1. Ti3PtAl4 intermetallic (space group Pm): PBEsol average distance from the Al site to its 9 nearest neighbors 2.750 angstrom